Calculated properties

r2SCAN+U run on Li3FeNbO5 in C2/c (remark: the magnetic order is undecided) finished: net magnetic moment μ = 0.40 μB per atom
an independent-particle absorption spectrum (PBE, shifted to HSE06's gap) run on ErS₂ in P2₁/c, gap: HSE06, wavelength: 589, thickness: 500 (remark: 4f levels left out) finished: computed absorption onset relative to the band gap = 1.57 eV, polarization anisotropy of the absorption onset = 0.22 eV, optical absorption coefficient α at 589 nm = 0.07 per μm, theoretical maximum solar cell efficiency for a film 500 nm thick = 4.1 %, n at 589 nm = 3.40, Δn at 589 nm = 0.852